DFT results

a-InGaZnO₄, Ga atom (bonded to 4 O; 3.28 Å from the defect) at an O vacancy holding one H (charge -1; as H on metal; the missing O was bonded to 1 In, 1 Ga and 2 Zn; nearest metals Zn at 1.9 Å, Zn at 2.1 Å, In at 2.7 Å, Ga at 2.7 Å and Zn at 3.1 Å)
functional: r2SCAN
remark: not checked against measurements; a learned potential made the glass; metals trap two of the electrons, and in HSE06 such forms are almost never as stable as charge +1; without the cell's charged background, about 0.2 eV higher per unit of positive charge; with the core hole its sign may differ
ΔEB(Ga 1s, initial state) with respect to the pristine-film Ga average: -0.18 eV
initial-state ΔBE(Ga 1s) vs. the same atom without the defect: -0.20 eV

β-gallium(III) oxide (space group C2/m), interstitial hydrogen complexed with the oxygen vacancy, O site with 3 Ga ligands, mean bond length 1.91 Å, net spin moment 1 μB when the charge is +2 and 0 μB when it is +1, metastable geometry at charge +1
functional: DD-r²SCAN
remark: one charge is never the lowest (negative U); the pair isn't bound at some charges
generalized coordinate change ΔQ, charge states +2/+1: 3.72 amu^½ Å
maximum atomic displacement between charge states +2 and +1: 0.32 Å

interstitial H near the interface of SiO2 on Si(001) under 1.5% biaxial compression, on the a-SiO₂ side, 5.7 Å from interface 1, bonds: 1 O at charge +1, 1 Si at charge -1
functional: TASK
remark: one site in one model; the same calculation in HSE06 missed its lab check
Et − Ev (+1/-1), Si: 0.53 eV

oxygen vacancy in amorphous In–Ga–Zn–O (In:Ga:Zn = 3:2:1), simulation cell of 174 atoms, sample ID 8, Fermi level at the conduction band bottom, energies vs. ½O₂
functional: r2SCAN
remark: a learned potential made the glass; not checked against measurements
lowest defect formation energy over all sites, charge state +2: 2.00 eV
lowest defect formation energy over all sites, charge state 0: 2.28 eV

cubic molybdenum (Mo) (space group Im3̄m), Au_Mo at the 1/2⟨111⟩ edge dislocation, dislocation with b = 1/2⟨111⟩ lying along ⟨112⟩ in the (110) slip plane, defect–image distance 7.7 Å along the line
functional: PBEsol
distance between Au and its closest neighboring atom in the bulk: 2.78 Å
Löwdin charge of Au in the bulk: 0.59 e

decomposition CCN* → C2* + N* over MnP-structured RhSi (011), Si termination, axes b < a < c
functional: rev-vdW-DF2
remark: not checked against measurements
surface reaction energy ΔE, each adsorbate in its own cell: 1.33 eV

reaction C6H6* → cyclo[CCHCHCHCHCH]* + H* on Si-terminated tetragonal WSi2(112)
functional: optB88-vdW//rev-vdW-DF2
remark: not checked against measurements
surface reaction energy ΔE, each adsorbate in its own cell: -0.37 eV

polar dissociation of [AlF₃]2(g) into AlF₃⁺ and AlF₃⁻ by electron impact
functional: ωB97M-V//ωB97X-D3(BJ)
remark: not checked against measurements; unsure, as CCSD(T) disagrees
thermodynamic threshold energy at 0 K: 15.41 eV